Simulation summary

LuScGa4S8 (C2/m) | PET-MAD-S 1.6 (machine-learned potential) (remark: without LO-TO splitting) | highest zone-center phonon frequency: 335 cm-1
Ag2 Al7 (P3̄1m) | PET-OMat-S (machine-learned potential) (remark: without LO-TO splitting) | highest zone-center phonon frequency: 285 cm-1